{"formula": "monoclinic Y4PtTeSe2", "sg": "P2/m, monoclinic", "xc": "r2SCAN+rVV10", "shear modulus [GPa]": 36.7, "Young's modulus [GPa]": 93.7, "Poisson ratio": 0.28, "density [g/cm³]": 6.82, "hydrostatic bulk modulus [GPa]": 69.8, "universal anisotropy index": 1.2}
{"formula": "Mg3RhGa", "sg": "Cmcm", "xc": "DFT-r2SCAN", "shear modulus [GPa]": 38.8, "Young's modulus [GPa]": 99.8, "Poisson ratio": 0.29, "density [g/cm³]": 4.55, "hydrostatic bulk modulus [GPa]": 77.6, "universal anisotropy index": 0.29}
{"formula": "orthorhombic NiSbSe", "sg": "Pmn21, orthorhombic", "xc": "DFT-r2SCAN", "shear modulus [GPa]": 44.4, "Young's modulus [GPa]": 115, "Poisson ratio": 0.29, "density [g/cm³]": 7.34, "hydrostatic bulk modulus [GPa]": 91.5, "universal anisotropy index": 0.12}
{"formula": "MoO3", "sg": "P6/mmm", "xc": "DFT-r2SCAN", "shear modulus [GPa]": 112, "Young's modulus [GPa]": 276, "Poisson ratio": 0.24, "density [g/cm³]": 4.02, "hydrostatic bulk modulus [GPa]": 175, "universal anisotropy index": 1.6, "experiment": "MoO3 (Pnma): density = 4.69 g/cm³ (298 K)"}
{"formula": "hexagonal Ba3Cr2WO9", "sg": "P63/mmc, hexagonal", "xc": "r2SCAN+U", "shear modulus [GPa]": 86.7, "Young's modulus [GPa]": 216, "Poisson ratio": 0.24, "density [g/cm³]": 7.07, "hydrostatic bulk modulus [GPa]": 140, "universal anisotropy index": 0.04}
{"formula": "hexagonal MoMn2", "sg": "P63/mmc, hexagonal", "xc": "DFT-r2SCAN", "shear modulus [GPa]": 102, "Young's modulus [GPa]": 232, "Poisson ratio": 0.14, "density [g/cm³]": 8.42, "hydrostatic bulk modulus [GPa]": 105, "universal anisotropy index": 0.13}
{"formula": "tetragonal Pd5AgSi", "sg": "P4/mmm, tetragonal", "xc": "DFT-r2SCAN", "shear modulus [GPa]": 51.3, "Young's modulus [GPa]": 139, "Poisson ratio": 0.36, "density [g/cm³]": 10.3, "hydrostatic bulk modulus [GPa]": 163, "universal anisotropy index": 0.53}
{"formula": "C6H6BrClKNO3S", "sg": "P21/c", "xc": "r2SCAN+rVV10", "shear modulus [GPa]": 6.6, "Young's modulus [GPa]": 17.5, "Poisson ratio": 0.32, "density [g/cm³]": 2.16, "hydrostatic bulk modulus [GPa]": 15.4, "universal anisotropy index": 1.4}
{"formula": "monoclinic Sc3Ti2TaN6", "sg": "C2/m, monoclinic", "xc": "DFT-r2SCAN", "shear modulus [GPa]": 188, "Young's modulus [GPa]": 455, "Poisson ratio": 0.21, "density [g/cm³]": 6.54, "hydrostatic bulk modulus [GPa]": 262, "universal anisotropy index": 0.05}
{"formula": "Mg2Ir5B2As", "sg": "P4/mbm", "xc": "DFT-r2SCAN", "shear modulus [GPa]": 97.9, "Young's modulus [GPa]": 257, "Poisson ratio": 0.31, "density [g/cm³]": 14.1, "hydrostatic bulk modulus [GPa]": 230, "universal anisotropy index": 0.09}
{"formula": "monoclinic MnSc2Se2S2", "sg": "Cm, monoclinic", "xc": "DFT-r2SCAN", "shear modulus [GPa]": 33.8, "Young's modulus [GPa]": 85.7, "Poisson ratio": 0.27, "density [g/cm³]": 4.03, "hydrostatic bulk modulus [GPa]": 60.8, "universal anisotropy index": 0.39}
{"formula": "hexagonal La2PtCuGe2", "sg": "P-6m2, hexagonal", "xc": "DFT-r2SCAN", "shear modulus [GPa]": 40.1, "Young's modulus [GPa]": 105, "Poisson ratio": 0.31, "density [g/cm³]": 8.31, "hydrostatic bulk modulus [GPa]": 89.4, "universal anisotropy index": 0.12}
{"formula": "triclinic BaMo(PO4)2", "sg": "P-1, triclinic", "xc": "r2SCAN+U", "shear modulus [GPa]": 37.3, "Young's modulus [GPa]": 94.3, "Poisson ratio": 0.26, "density [g/cm³]": 4.12, "hydrostatic bulk modulus [GPa]": 56.2, "universal anisotropy index": 0.96}
{"formula": "tetragonal Ag9Zn2Al", "sg": "P4/mmm, tetragonal", "xc": "DFT-r2SCAN", "shear modulus [GPa]": 29.8, "Young's modulus [GPa]": 81.9, "Poisson ratio": 0.37, "density [g/cm³]": 9.44, "hydrostatic bulk modulus [GPa]": 107, "universal anisotropy index": 2.5}
{"formula": "Sr5Bi3F", "sg": "I4/mcm", "xc": "r2SCAN+rVV10", "shear modulus [GPa]": 23.1, "Young's modulus [GPa]": 56.7, "Poisson ratio": 0.22, "density [g/cm³]": 5.94, "hydrostatic bulk modulus [GPa]": 34.4, "universal anisotropy index": 0.21}
{"formula": "orthorhombic PbTi2O5", "sg": "Pmmn, orthorhombic", "xc": "DFT-r2SCAN", "shear modulus [GPa]": 36.7, "Young's modulus [GPa]": 89.9, "Poisson ratio": 0.23, "density [g/cm³]": 5.78, "hydrostatic bulk modulus [GPa]": 29.0, "universal anisotropy index": 5.4}
{"formula": "monoclinic C3H3CsN2O3S", "sg": "P21/c, monoclinic", "xc": "r2SCAN+rVV10", "shear modulus [GPa]": 8.8, "Young's modulus [GPa]": 22.9, "Poisson ratio": 0.31, "density [g/cm³]": 2.76, "hydrostatic bulk modulus [GPa]": 19.0, "universal anisotropy index": 1.3}
{"formula": "rhombohedral Bi2MgInO6", "sg": "R3, rhombohedral", "xc": "DFT-r2SCAN", "shear modulus [GPa]": 51.5, "Young's modulus [GPa]": 135, "Poisson ratio": 0.31, "density [g/cm³]": 8.04, "hydrostatic bulk modulus [GPa]": 114, "universal anisotropy index": 0.18}
{"formula": "Ti3Nb3Si2", "sg": "R32", "xc": "DFT-r2SCAN", "shear modulus [GPa]": 65.0, "Young's modulus [GPa]": 172, "Poisson ratio": 0.32, "density [g/cm³]": 6.19, "hydrostatic bulk modulus [GPa]": 160, "universal anisotropy index": 0.21}
{"formula": "tetragonal PrB2C2", "sg": "P4/mbm, tetragonal", "xc": "DFT-r2SCAN", "shear modulus [GPa]": 127, "Young's modulus [GPa]": 306, "Poisson ratio": 0.21, "density [g/cm³]": 5.47, "hydrostatic bulk modulus [GPa]": 159, "universal anisotropy index": 0.67}
{"formula": "orthorhombic FeRuP2", "sg": "Pmc21, orthorhombic", "xc": "DFT-r2SCAN", "shear modulus [GPa]": 118, "Young's modulus [GPa]": 295, "Poisson ratio": 0.25, "density [g/cm³]": 7.34, "hydrostatic bulk modulus [GPa]": 188, "universal anisotropy index": 0.35}
{"formula": "Zr2MoAl", "sg": "P4/mmm", "xc": "DFT-r2SCAN", "shear modulus [GPa]": 50.9, "Young's modulus [GPa]": 135, "Poisson ratio": 0.32, "density [g/cm³]": 6.64, "hydrostatic bulk modulus [GPa]": 127, "universal anisotropy index": 0.15}
{"formula": "PS2F", "sg": "Pnna", "xc": "r2SCAN+rVV10", "shear modulus [GPa]": 9.2, "Young's modulus [GPa]": 23.6, "Poisson ratio": 0.28, "density [g/cm³]": 2.24, "hydrostatic bulk modulus [GPa]": 12.2, "universal anisotropy index": 11}
{"formula": "orthorhombic ZrCrMn", "sg": "Imma, orthorhombic", "xc": "DFT-r2SCAN", "shear modulus [GPa]": 69.2, "Young's modulus [GPa]": 163, "Poisson ratio": 0.18, "density [g/cm³]": 6.63, "hydrostatic bulk modulus [GPa]": 83.8, "universal anisotropy index": 0.31}
{"formula": "tetragonal Ni6GeAs", "sg": "P4/mmm, tetragonal", "xc": "DFT-r2SCAN", "shear modulus [GPa]": 86.2, "Young's modulus [GPa]": 228, "Poisson ratio": 0.32, "density [g/cm³]": 9.35, "hydrostatic bulk modulus [GPa]": 210, "universal anisotropy index": 0.11}
{"formula": "SnBS3", "sg": "P21/c", "xc": "r2SCAN+rVV10", "shear modulus [GPa]": 13.5, "Young's modulus [GPa]": 33.9, "Poisson ratio": 0.25, "density [g/cm³]": 3.58, "hydrostatic bulk modulus [GPa]": 20.9, "universal anisotropy index": 3.4}
{"formula": "tetragonal HfSnSb", "sg": "P4/nmm, tetragonal", "xc": "DFT-r2SCAN", "shear modulus [GPa]": 54.6, "Young's modulus [GPa]": 138, "Poisson ratio": 0.26, "density [g/cm³]": 9.84, "hydrostatic bulk modulus [GPa]": 96.5, "universal anisotropy index": 0.71}
{"formula": "CaRhAg", "sg": "Imma", "xc": "DFT-r2SCAN", "shear modulus [GPa]": 38.1, "Young's modulus [GPa]": 101, "Poisson ratio": 0.33, "density [g/cm³]": 7.18, "hydrostatic bulk modulus [GPa]": 97.2, "universal anisotropy index": 0.54}
{"formula": "orthorhombic strontium zinc oxide", "sg": "Pna21, orthorhombic", "xc": "DFT-r2SCAN", "shear modulus [GPa]": 18.3, "Young's modulus [GPa]": 51.5, "Poisson ratio": 0.41, "density [g/cm³]": 4.90, "hydrostatic bulk modulus [GPa]": 90.7, "universal anisotropy index": 0.93}
{"formula": "C15 LaMg2", "xc": "DFT-r2SCAN", "shear modulus [GPa]": 21.9, "Young's modulus [GPa]": 54.9, "Poisson ratio": 0.26, "density [g/cm³]": 3.67, "hydrostatic bulk modulus [GPa]": 37.4, "universal anisotropy index": 0.14, "experiment": "density = 3.677 g/cm³"}
{"formula": "orthorhombic molybdenum disilicide", "sg": "Pnma, orthorhombic", "xc": "DFT-r2SCAN", "shear modulus [GPa]": 159, "Young's modulus [GPa]": 379, "Poisson ratio": 0.19, "density [g/cm³]": 5.98, "hydrostatic bulk modulus [GPa]": 203, "universal anisotropy index": 0.08, "experiment": "MoSi2 (I4/mmm): shear modulus = 191 GPa, Young's modulus = 407 GPa, bulk modulus = 210 GPa; MoSi2 (tetragonal, I4/mmm): Poisson's ratio = 0.165, density = 6.26 g/cm³ (theoretical density)"}
{"formula": "hexagonal LaIr3Zn2", "sg": "P6/mmm, hexagonal", "xc": "DFT-r2SCAN", "shear modulus [GPa]": 72.3, "Young's modulus [GPa]": 191, "Poisson ratio": 0.32, "density [g/cm³]": 13.5, "hydrostatic bulk modulus [GPa]": 178, "universal anisotropy index": 0.12}